Simulation summary

Within HSE06, Ni at the Ge position in hexagonal Hf5Ge3 (P63/mcm) (1 out of 12) is found to have an average DOS within approximately ±0.4 eV of the Fermi level of 0.395 states/eV per atom.

trigonal Pt5Se6Te4 (P-3m1) was studied in LDA, where its average DOS within approximately ±0.4 eV of the Fermi level equals 0.368 states/eV per atom.

Within SOGGA11, Zn at the Al position in tetragonal Ba2Al (I4/mmm) (1 out of 9) (remark: doubtful: it relaxed to a cell whose proportions differ from the given one's by over 8%) is found to have an average DOS within approximately ±0.4 eV of the Fermi level of 0.999 states/eV per atom.

Lu at the In position in tetragonal indium bismuthide (P4/nmm) (25% Lu-doped) was studied in PBEsol, where its average DOS within approximately ±0.4 eV of the Fermi level equals 0.509 states/eV per atom.

Within PBEsol, monoclinic FeCoNi3 (Cm) is found to have an average DOS within approximately ±0.4 eV of the Fermi level of 1.065 states/eV per atom, a spin polarisation of the electronic states near the Fermi level of -58.47 %, a Hill shear modulus of 108.8 GPa, a modulus of elasticity (Hill average) of 281.2 GPa, a highest zone-center phonon frequency of the computed cell of 275.9 cm^-1 and a largest atomic spin magnetic moment of 2.658 μB.

B at the Ni position in monoclinic Fe2Co3Pt2Ni (C2) (1 out of 4) was studied in HSE06 (remark: doubtful: the cells may be in different spin or electronic states, so their differences needn't come from the stated change), where its average DOS within approximately ±0.4 eV of the Fermi level equals 0.364 states/eV per atom, its spin polarisation of the electronic states near the Fermi level equals -44.57 %, its total magnetization of the cell equals 52.88 μB and its largest atomic spin magnetic moment equals 3.382 μB.

Within vdW-DF, tetragonal SrCa2LaIr (P4/mmm) is found to have an average DOS within approximately ±0.4 eV of the Fermi level of 0.691 states/eV per atom.

Within BEEF-vdW, In at the Zn position in tetragonal BaSr4Zn (P4/mmm) (1 out of 4) is found to have an average DOS within approximately ±0.4 eV of the Fermi level of 1.237 states/eV per atom.